{"formula": "Al₄Cu₃Mn (110) surface", "sg": "P4/mmm", "case": "8.2 Å film", "xc": "HISS", "remark": "doubtful: it includes the strain energy of another functional's geometry", "surface energy [J/m²]": 0.98}
{"formula": "ordered BTe₀.₅Se₀.₅S", "sg": "P-1", "xc": "rVV10", "remark": "doubtful: the cell and its end members may not have kept one structure", "energy of mixing from BSeS and BTeS in the P-1 structure [meV/atom]": 2.360}
{"formula": "Sr2AuZn3", "sg": "Fmmm", "case": "neutral Sr vacancy (next to 4 Au and 8 Zn), 36-atom cell", "xc": "HISS", "density of states within about 0.4 eV of the Fermi level [states/eV per atom]": 0.519}
{"formula": "HfY₂CaP₄", "sg": "P2/m", "xc": "HSE06 hybrid DFT", "density of states within about 0.4 eV of the Fermi level [states/eV per atom]": 0.092}
{"formula": "InNiCoSb (100) surface", "sg": "P2₁", "case": "4.9 Å film", "xc": "r2SCAN meta-GGA", "density of states within about 0.2 eV of the Fermi level [states/eV per atom]": 0.600, "spin polarisation near the Fermi level [%]": -30.70, "largest spin moment on one atom [μB]": 1.781}
{"formula": "δ′-Ti2N", "sg": "I41/amd", "case": "Nb substituting for Ti, 5% Nb", "xc": "HSE06 hybrid DFT", "density of states within about 0.4 eV of the Fermi level [states/eV per atom]": 0.316}
{"formula": "LaRhAsF", "sg": "P4/nmm", "xc": "AM05", "remark": "doubtful: it includes the strain energy of another functional's geometry", "formation energy [eV per atom]": -2.03}
{"formula": "CoHfSi", "sg": "Pnma", "case": "Mo substituting for Co (MoCo), 1 in 8", "xc": "r²SCAN+rVV10", "substitution energy [eV]": 1.34}
{"formula": "B2 NiMn", "sg": "Pm-3m", "case": "Zn substituting for Ni, 1 in 16", "xc": "r2SCAN meta-GGA", "density of states within about 0.4 eV of the Fermi level [states/eV per atom]": 0.459, "spin polarisation near the Fermi level [%]": -33.19, "net spin moment of the cell [μB]": 75.36, "largest spin moment on one atom [μB]": 3.862}
{"formula": "RuCrMo₂N₄ (11-20) surface", "sg": "P3m1", "case": "5.6 Å film", "xc": "r²SCAN+rVV10", "work function [eV]": 4.49}
{"formula": "Mo3PtS4Te4", "sg": "R3m", "xc": "DFT-LDA", "remark": "doubtful: it includes the strain energy of another functional's geometry", "formation energy [eV per atom]": -0.57}
{"formula": "Cu₈Sb", "sg": "I4/mmm", "case": "neutral H at an interstitial site (Hᵢ), 27-atom cell, Cu-rich", "xc": "r2SCAN meta-GGA", "formation energy [eV]": 0.45}